## Rb2WClI2Br3 [Fmm2]
PET-MAD-S 1.6 (machine-learned potential) results
remark: doubtful: the cell and its end members may not have kept one structure
Rb2WClBr5–Rb2WClI5 mixing energy (I4mm endmembers as reference): 2.409 meV/atom